At the G0W0@ωB97X-D3(BJ)//ωB97X-D3(BJ) level, gaseous Si(nPr) (name: propylsilicon) (remark: not checked against measurements) shows a binding energy of occupied level 7 (counted from the highest, with levels of like energy grouped) of 14.1 eV, a binding energy of occupied level 8 (counted from the highest, with levels of like energy grouped) of 14.6 eV, a binding energy of occupied level 9 (counted from the highest, with levels of like energy grouped) of 15.5 eV, a binding energy of occupied level 10 (counted from the highest, with levels of like energy grouped) of 16.1 eV, a binding energy of occupied level 11 (counted from the highest, with levels of like energy grouped) of 19.8 eV and a binding energy of occupied level 12 (counted from the highest, with levels of like energy grouped) of 22.3 eV.

According to DFT-r2SCAN, wurtzite GaN with Nd on 33.3% of the cation sites (stress-free, one quasi-random Ga32Nd16N48 cell) (remark: not checked against measurements) has a static permittivity perpendicular to c (at fixed strain) of 13.69 and a static permittivity along c (at fixed strain) of 16.76.

At the RPBE level, a regular near-interface Si-O bond for (100)-oriented orthorhombic Hf₀.₅Zr₀.₅O₂ on amorphous SiO₂ (0.6 Å into the amorphous SiO2 from interface 1, total charge 0, reaction: among the atoms of Si-O + NH3, a step that breaks Hf-O, Hf-O and N-H and forms Hf-O and O-H) (remark: one path at one site in one model; not checked against measurements) shows an energy of the initial state relative to the neutral site alone and NH3 in the gas of -0.93 eV and an energy of the final state relative to the neutral site alone and NH3 in the gas of 1.63 eV.

At the LAK ΔSCF on r²SCAN geometries level, an O atom (neighbours Ga at 1.87 Å (which has 4 O), Ga at 1.88 Å (4 O), Ga at 1.92 Å (4 O); 2.56 Å from the defect) at an O vacancy holding one H (charge +1; as H on metal; the missing O was bonded to 3 Ga; nearest metals Ga at 1.9 Å, Ga at 2.2 Å, Ga at 2.6 Å, Ga at 2.7 Å and Ga at 2.9 Å) in amorphous form of Ga₂O₃ (remark: not checked against measurements; a learned potential made the glass; without the cell's charged background, about 0.2 eV higher per unit of positive charge) shows a core-level O 1s binding-energy shift (relative to its element's mean in the defect-free film) of 0.91 eV.

According to rev-vdW-DF2, CH₃CHOH adsorbed on Ru(0001) precovered with 2,4-dimethylpentadienyl at 1.3 per nm² (1.59 nm² cell, dmpd: 2,4-dimethylpentadienyl) has a O-H bond length within the adsorbate of 0.99 Å.

According to RPBE//r²SCAN+rVV10, the reaction Al* + CH3CN(g) → Al(CH3CN)* at a top Al atom (originally bonded to 6 F) on α-AlF₃(011̄2) at its sixfold-coordinated site (surface unit cell of 1.92 nm²) (remark: not checked against measurements; a state may be metastable) has a reaction energy of the ligand's uptake of -0.75 eV.

According to r²SCAN-D4/SMD//B3LYP-D4 with no outer waters, the aqueous conversion of [Cd(CH2N5)2(H2O)4] (distorted octahedral, singlet, ligand bound by 2 ring N) to [Cd(CH2N5)2(H2O)2] (tetrahedral, singlet, ligand bound by 2 ring N) (balanced by liquid water; ligand, in any protonation state: 5-aminotetrazolate) (remark: not checked against measurements) has a standard Gibbs energy change at 25 °C of 24.3 kJ/mol.

At the DFT-HSE06 level, V_O near the a-ZrO₂/a-Al₂O₃ interface (a-Al₂O₃ side, 4.1 Å from interface 1, site with 3 Al nearest neighbors, Fermi level at the valence band maximum of a-ZrO₂, O₂ molecule reference) (remark: one site in one model; includes a wider rearrangement of the stack; not converged with the cell's size; not checked against measurements) shows a formation energy (charge +1) of 2.37 eV and a formation energy (charge 0) of 6.69 eV.

According to HSE06 (relaxed in HSE06) + transition-state theory with r²SCAN prefactors, O-vacancy defect in a-In-Ga-Zn-O of metal composition In:Ga:Zn = 1:3:2 (atomic) (structure 3, 168 atoms per cell) (remark: a learned potential made the glass; not checked against measurements) has a log10 of the diffusivity's Arrhenius prefactor in cm²/s (charge +2, 100 to 400 °C) of -1.7.

At the r²SCAN on HSE06 geometries level, F on O's site next to Y on Zr's site in monoclinic ZrO2 [P21/c] (charge +1, spin 1/2, on the O site with 3 Zr at a mean 2.09 Å, about C1 symmetry, nucleus: Y with 6 O at 2.17 to 2.40 Å and 1 F at 2.23 Å, part of the defect, 2.4 Å from the atom with the most spin) shows a net spin on the atom (in its Voronoi cell) of -0.001 electrons.

At the ωB97M-V/SMD//B3LYP-D4 level, H₃O⁺-promoted hydrolysis in water of the Zr-O bond in ZrF₃-OSi(OH)₃, a cluster model of zirconium silicate (microsolvated by 3 additional H2O, c(etchant) = 1 mol/L, bond hydrolysis) (remark: this method missed its lab check; B3LYP-D4 and ωB97M-V disagree, so the saddle may be misplaced; the metal has fewer neighbors than in many solids, so may react far more easily than its film; the metal may hold too few waters; ωB97M-V's barriers on metals are below measured ones; forms with a further bridge, which can be much lower, were left out) shows a gas-phase electronic part of the Gibbs energy barrier at 25 °C of -10.8 kJ/mol, a continuum solvation part of the Gibbs energy barrier at 25 °C of 12.1 kJ/mol, a zero-point part of the Gibbs energy barrier at 25 °C of 0.6 kJ/mol, a thermal enthalpy part of the Gibbs energy barrier at 25 °C of -0.7 kJ/mol and an entropic (-TΔS) part of the Gibbs energy barrier at 25 °C of 3.3 kJ/mol.

According to DFT-r2SCAN, Ga on Si's site at the perfect screw dislocation in SiC [F-43m] (Burgers vector 1/2⟨110⟩, line along ⟨110⟩, core structure: glide set, reconstructed with a double period, one defect per 12.3 Å of line) has a distance from Ga to its nearest atom (in the bulk, charge -1) of 2.00 Å and a Löwdin charge of Ga (in the bulk, charge -1) of 0.53 e.

At the r²SCAN+rVV10 level, a single Ni adatom at an A step (with a square microfacet) of Rh(111) (remark: the slab's magnetism may be an artefact) shows an energy at the step's foot relative to the terrace of -0.994 eV.

At the DFT-r2SCAN level, vanadium replacing B in boron nitride (BN) [F4̄3m] (N↑ − N↓ equivalent to 0 μB at q = +2 and 1 μB at q = +1) (remark: this method missed its lab check) shows a transition level above valence band (+2/+1) of 0.09 eV and a transition level below conduction band (+2/+1) of 4.91 eV.

At the ωB97M-V//r²SCAN+rVV10 level, atomic N adsorbed on bare rutile GeO2(110) (coverage 0.93 per nm²) (remark: not checked against measurements; depends on the slab's thickness) shows an adsorption energy (negative if bound) of -0.89 eV and an adsorption energy (against half a free N2 molecule) of 4.11 eV.

At the transition-state theory on rev-vdW-DF2//r²SCAN+rVV10 level, the etch step (*N)2(*NH)SiF + HF(g) → (*N)(*NH)SiF2 + *NH (HF breaking the Si-N back bond (to *N)) on (0001)-oriented β-Si₃N₄ covered by OH and NH species at respective areal densities of 6.0 and 6.0 per nm² (1.50 nm² supercell) (remark: r2SCAN+rVV10 missed its lab check on barriers; a higher saddle may lie on the way; the saddle may be that of another motion; the surface is metastable, as it has a lower form) shows a log10 of the rate constant of crossing the barrier in s⁻¹ (from the adsorbed state, 25 °C) of -10.2, a log10 of the rate constant of crossing the barrier in s⁻¹ (from the adsorbed state, 250 °C) of -0.8 and a log10 of the rate constant of crossing the barrier in s⁻¹ (from the adsorbed state, 600 °C) of 4.2.

According to DFT-PBEsol, the band of the O-H stretch of weakly hydrogen-bonded OH bonded to Si (the higher in wavenumber of 2 such; 2 modes per cell) at the reacting site before the step Zr-O-H* + HfCl4 → Zr-O-HfCl3* + HCl (earlier: ZrCl4 binds at O-H and loses Cl as HCl, then H2O replaces the grafted group's Cl with OH, releasing HCl (three times)) on OH-terminated α-cristobalite SiO₂(101) with 4.9 single Si-OH groups per nm² (1.6 nm² supercell) (remark: not checked against measurements; rough, from few k-points) has an infrared intensity (per cell, summed over both in-plane directions) of 680 km/mol.

At the optB88-vdW//rev-vdW-DF2 level, CO₂/Ir(100) (remark: the same calculation in rev-vdW-DF2 missed its lab check) shows an adsorption energy (negative if bound) of -0.24 eV and a formation energy (against H2O(g), CH4(g) and H2(g)) of 1.63 eV.

At the DFT-r2SCAN level, Sn replacing Se in zinc-blende ZnSe [F4̄3m] (charge state 0, 2 unpaired spins) (remark: rough, as its electronic state depends on the k-points) shows a distance from Sn to Zn (the nearest Zn) of 2.53 Å, a distance from Sn to Zn (the 2nd to 3rd nearest Zn) of 2.62 Å and a distance from Sn to Zn (the 4th nearest Zn) of 2.69 Å.

According to DFT-r2SCAN, an O atom (of a hydroxyl; neighbours Zn at 2.02 Å (which has 4 O), In at 2.31 Å (6 O), In at 2.33 Å (6 O); H at 0.968 Å; 0.97 Å from the defect) at an O vacancy holding two H (charge +2; as one H on metal and a hydroxyl; the missing O was bonded to 2 Ga and 1 Zn; nearest metals Ga at 1.8 Å, Zn at 1.9 Å, Ga at 2.8 Å, Ga at 3.2 Å and In at 3.5 Å) in amorphous In-Ga-Zn oxide (In:Ga:Zn = 10:1:1) (remark: such values missed their lab check; a learned potential made the glass) has a quadrupole coupling C_Q of ¹⁷O of -6.65 MHz and a field-gradient asymmetry η of 0.13.

According to r²SCAN + harmonic transition-state theory, an As dangling bond, one As, one Ga and one In backbond, near the Al₂O₃/In₀.₅Ga₀.₅As(001) interface with As-terminated In₀.₅Ga₀.₅As (1.4 Å into the In0.5Ga0.5As from interface 2, the lower As-terminated (001) face of In0.5Ga0.5As against Al2O3, total charge 0, reaction: As-H → H in one of that atom's back bonds) (remark: one path at one site in one model; the bonds that change differ from those named; only H's modes are counted; no tunnelling; not checked against measurements) has a kinetic isotope effect on the reverse rate, hydrogen over deuterium (at 125 °C) of 2.2 and a kinetic isotope effect on the reverse rate, hydrogen over deuterium (at 400 °C) of 1.7.

At the DFT-HSE06 level, Mn replacing Hf in hafnon (hafnium(IV) silicate) (N↑ − N↓ equivalent to 3 μB at q = 0 and 4 μB at q = -1) (remark: such values missed their lab check) shows a relaxation energy (charge 0, from the geometry of charge -1) of 1.21 eV, a Huang Rhys factor (charge 0, from the geometry of charge -1) of 24, an effective phonon energy (charge 0, along the 0/-1 configuration coordinate) of 42 meV, a relaxation energy (charge -1, from the geometry of charge 0) of 1.39 eV, a Huang Rhys factor (charge -1, from the geometry of charge 0) of 38 and an effective phonon energy (charge -1, along the 0/-1 configuration coordinate) of 31 meV.

According to rev-vdW-DF2, the band of the Al-O stretch of OH bonded to two Al (mixed with the bend of OH bonded to two Al; 2 modes per cell) at the reacting site after the step Ru(dmbd)(CO)3 → Ru(dmbd)(CO)2* + CO (dmbd = 2,3-dimethylbutadiene) on hydroxylated α-Al2O3(0001), with 15.3 bridging OH per nm² (1.4 nm² cell) (remark: such values missed their lab check in r2SCAN+rVV10; the product may have lower forms; less sure, as it couples to atoms that were held) has a harmonic wavenumber (intensity-weighted mean) of 641 cm-1.

According to r²SCAN+rVV10, the band of the Zn-O stretch of O bonded to Al and two Zn (2 modes per cell) at the reacting site after the step O-H* + O-AlCl2* → (O)2AlCl* + HCl (earlier: AlCl3 monomer binds at O-H and loses Cl as HCl) on a-InGaZnO₄ surface at a coverage of 6.9 OH/nm² (1.2 nm² supercell) (remark: one small patch, and a learned potential made the glass; other bonds also changed, which the equation doesn't show; the product may have lower forms) has a mean length of the stretching bonds of 1.926 Å, a Cartesian force constant between the bond's two atoms (along the bond) of 8.4 eV/Å² and a share of the named motion in the band of 64 %.

At the r²SCAN on HSE06 geometries level, Hg replacing Ga in wurtzite gallium mononitride (charge +1, spin 1, about Cs symmetry, nucleus: Ga with 4 N at 1.93 to 1.97 Å, 1.97 Å from the atom with the most spin) shows a quadrupole coupling eQVzz/h of ⁶⁹Ga of 12.4 MHz and a net spin on the atom (in its Voronoi cell) of -0.002 electrons.

At the r²SCAN+rVV10 level, the reaction H2O(g) + C2H5* → OH* + C2H6(g) (exchange with a surface group; the molecule's H atom bonds to the surface group's C atom, and the rest of the molecule stays on the surface) at a surface In atom on H/InN(0001), with the reaction site excluded from the H coverage (H-covered to 0.75 monolayer, next to an H-covered In, 1.30 nm² periodic surface cell) (remark: not checked against measurements) shows an adsorption energy before reaction (negative if bound) of -1.16 eV, a reaction energy (from the separated reactants to the separated products) of -0.91 eV, a reaction energy (from the separated reactants to the adsorbed products, before desorption) of -1.23 eV and a desorption energy of the gaseous product of 0.32 eV.

According to DFT-r2SCAN, a freestanding 3.04-nm-thick (112)-oriented thin film of tantalum monophosphide (TaP) [I4₁md] (Ta-terminated upper face, dissimilar lower face, 28 atomic layers, I ∥ [11̄0] at 300 K) (remark: not checked against measurements; magnetic here, unlike the bulk, perhaps spuriously; functionals differ widely on its moments) has a ballistic conductance per width (Fermi level shifted by -0.2 eV) of 2.79 G₀/nm, a ballistic conductance per width (Fermi level shifted by -0.1 eV) of 2.71 G₀/nm, a ballistic conductance per width (Fermi level shifted by +0.1 eV) of 3.79 G₀/nm and a ballistic conductance per width (Fermi level shifted by +0.2 eV) of 4.89 G₀/nm.

At the rev-vdW-DF2 level, the band of the antisymmetric deformation of CH3 bonded to Si (mixed with the antisymmetric deformation of CH3 bonded to N; umbrella of CH3 bonded to N; 7 modes per cell) at the reacting site after the step SiMe3(NMe2) → SiMe3* + NMe2* on clean Cu(111) surface (0.9 nm² supercell) (remark: not checked against measurements; the product may have lower forms) shows an infrared intensity (per cell, field normal to the surface) of 0.7 km/mol.

At the RPBE//r²SCAN+rVV10 level, the reaction Cl* + H* → HCl(g) (recombinative desorption) at a threefold atom at the trench's edge and the dimer atom that it bears (In-Cl and As-H) on β2(2×4) reconstruction of otherwise bare InAs(001) (surface cell area 2.96 nm²) (remark: r2SCAN+rVV10 missed its lab check on barriers) shows an activation barrier of 0.96 eV, a reverse barrier (from the adsorbed products) of 0.19 eV and an overall barrier (largest rise from any state to a later one, desorption included) of 0.96 eV.

At the r²SCAN+rVV10 level, the etch step COF2(g) → COF (on 1 In and 1 O) + F (on 2 In), with the surface's In-O parted (COF2 breaking its C-F bond) on clean bixbyite In₂O₃(111) surface (1.78 nm² supercell) (remark: charges from the smooth valence density) shows a total Bader charge of the atoms that came from the gas (with the products adsorbed) of -0.23 e.

At the DD-r²SCAN level, Cu replacing Y in cubic yttrium sesquioxide (6-coordinate Y site, mean Y–O bond length 2.28 Å, spin-only moments 2 μB (charge 0) and 1 μB (charge -1), charge 0 in a higher-lying local minimum) (remark: such barriers missed their lab check, and real ones can be far lower) shows a classical capture barrier from the configuration-coordinate curves (electron capture at charge 0) of 2.48 eV.

According to DFT (LDA), rock-salt MgO with 2 Ti for Mg and 2 Mg vacancies in 16 formula units (lowest arrangement found, stress-free, space group C2/m, pseudocubic axes a ≤ b ≤ c, single domain at 0 K and fixed strain) (remark: not checked against measurements; r2SCAN+rVV10 misses the rise in permittivity seen in real (Be,Mg)O films) has a permittivity between fields of ±1 MV/cm (along a) of 17.7, a polarization induced by 1 MV/cm (along a) of 1.48 μC/cm² and an energy density stored at 1 MV/cm (along a) of 0.74 J/cm³.